DFT results

formula & symmetry & case & method & remark & result \\
\hline
Hf4CuZn3 & P4/mmm & neutral copper-on-hafnium antisite (14-fold site), 32-atom cell & r2SCAN meta-GGA & - & DOS within ~0.4 eV of EF 0.643 states/eV per atom \\
Mg15AgSi8 & Cm & - & DFT-LDA & - & DOS within ~0.4 eV of EF 0.244 states/eV per atom \\
HfVMn4 & F-43m & neutral Hf vacancy, 24-atom cell & r2SCAN meta-GGA & doubtful & DOS within ~0.4 eV of EF 0.934 states/eV per atom; near-EF spin polarization 8.76 %; total spin magnetic moment of the cell 20.01 Bohr magnetons; maximum atom-resolved spin moment 2.689 Bohr magnetons \\
Ti4AuN3 & P6_3/mmc & chlorine substitutional on nitrogen (site 1 of 2), 16.7% Cl & DFT (PBEsol) & - & DOS within ~0.4 eV of EF 0.569 states/eV per atom \\
Sc3PtGa2Al3 & P-62m & neutral aluminum interstitial, 27-atom cell & DFT (PBEsol) & - & DOS within ~0.4 eV of EF 0.402 states/eV per atom \\
MgV2O4 & R3m & Au substituting for Mg (4-fold site), 1 in 4 & WC & - & DOS within ~0.4 eV of EF 0.543 states/eV per atom; near-EF spin polarization 93.12 %; total spin magnetic moment of the cell 15 Bohr magnetons; maximum atom-resolved spin moment 1.965 Bohr magnetons \\
NbCuSe2 & P6_3mc & neutral vacant niobium site, 32-atom cell & HSE06 hybrid DFT & - & DOS within ~0.4 eV of EF 0.179 states/eV per atom \\
Hf2Zr2N3 & Cm & - & r2SCAN meta-GGA & doubtful: this method may have relaxed the cell to another structure than the given one & DOS within ~0.4 eV of EF 0.410 states/eV per atom \\
TaRhCu4 & F-43m & - & DFT (PBEsol) & - & DOS within ~0.4 eV of EF 0.417 states/eV per atom \\
Zr2TiNb3N6 & P3m1 & neutral vacant nitrogen site (site 1 of 6), 48-atom cell & r2SCAN+SOC & - & DOS within ~0.4 eV of EF 0.364 states/eV per atom \\
SrMg5Zn2 & Immm & - & DFT (PBEsol) & - & DOS within ~0.4 eV of EF 0.477 states/eV per atom \\
Cu5S4 & I-42m & - & optPBE-vdW & - & DOS within ~0.4 eV of EF 0.639 states/eV per atom \\
Nb8Pd & I4/mmm & neutral hydrogen at an interstitial site, 27-atom cell & r2SCAN meta-GGA & - & DOS within ~0.4 eV of EF 0.824 states/eV per atom \\
CuCoCr4S8 & F-43m & neutral copper interstitial, 28-atom cell & DFT (PBEsol) & doubtful & DOS within ~0.4 eV of EF 0.388 states/eV per atom; near-EF spin polarization 62.14 %; total spin magnetic moment of the cell 17.05 Bohr magnetons; maximum atom-resolved spin moment 2.507 Bohr magnetons \\
ZrGa2 & Cmmm & hafnium substitutional on zirconium, 8.33% Hf & DFT (PBEsol) & doubtful: the k-mesh, or the interpolation on it, may be too coarse & DOS within ~0.4 eV of EF 0.358 states/eV per atom \\
Sr2Pt2Sn & P-1 & - & DFT (PBEsol) & - & DOS within ~0.4 eV of EF 0.478 states/eV per atom \\
RuPtO4 & P2_1/c & - & r2SCAN meta-GGA & - & DOS within ~0.4 eV of EF 0.446 states/eV per atom \\
HfZrMoS6 & P312 & - & r2SCAN meta-GGA & - & DOS within ~0.4 eV of EF 0.637 states/eV per atom \\
Hf4Zr3C7 & R3m & neutral C vacancy (site 1 of 7), 42-atom cell & r2SCAN meta-GGA & - & DOS within ~0.4 eV of EF 0.135 states/eV per atom \\
Fe4Pt4Ni5 & P-1 & neutral Pt-on-Fe antisite, 26-atom cell & DFT-LDA & - & DOS within ~0.4 eV of EF 0.981 states/eV per atom; near-EF spin polarization -43.33 %; total spin magnetic moment of the cell 29.96 Bohr magnetons; maximum atom-resolved spin moment 2.893 Bohr magnetons \\
ZrMoSi & Pnma & Au substituting for Mo, 25% Au & DFT (PBEsol) & - & DOS within ~0.4 eV of EF 0.546 states/eV per atom \\
K2BaTa3O9 & P-3m1 & neutral barium interstitial, 30-atom cell & MS0 & - & DOS within ~0.4 eV of EF 0.189 states/eV per atom \\
RuIn2 & P4/mmm & magnesium substitutional on indium, 1 in 16 & r2SCAN+SOC & - & DOS within ~0.4 eV of EF 0.454 states/eV per atom \\
Pt2Ni4Al5Ga & I4mm & close pair & WC & - & DOS within ~0.4 eV of EF 0.407 states/eV per atom \\
TiRh2Sn & I4/mmm & - & HSE06 hybrid DFT & doubtful: the average over energy may be far from the value at the Fermi level itself, and can even change the other way & DOS within ~0.4 eV of EF 0.238 states/eV per atom \\
Zr10Ga3Bi3 & P-62m & - & HSE06 hybrid DFT & - & DOS within ~0.4 eV of EF 0.437 states/eV per atom; G_VRH 61.90 GPa; E_VRH 157.3 GPa; elastic tensor component C11 210.8 GPa; elastic tensor component C12 100.9 GPa; elastic tensor component C13 48.04 GPa \\
Sc2Co3Al & R-3m & - & DFT (PBEsol) & - & DOS within ~0.4 eV of EF 1.249 states/eV per atom \\
YZr3Al8 & P3m1 & neutral zirconium-on-aluminum antisite (site 1 of 4), 36-atom cell & WC & - & DOS within ~0.4 eV of EF 0.504 states/eV per atom \\
Y3Zn4Ga4 & C2/m & neutral oxygen at an interstitial site, 33-atom cell & SOGGA & - & DOS within ~0.4 eV of EF 0.266 states/eV per atom \\
YRu2Ga2B & P4/mmm & neutral ruthenium-on-gallium antisite, 24-atom cell & OFR2 & - & DOS within ~0.4 eV of EF 0.482 states/eV per atom \\
Nb5Ga2Sb & I4/mcm & - & HSE06 hybrid DFT & - & DOS within ~0.4 eV of EF 0.247 states/eV per atom \\
Mo5CrC6 & Imm2 & - & HSE06 hybrid DFT & - & DOS within ~0.4 eV of EF 0.177 states/eV per atom \\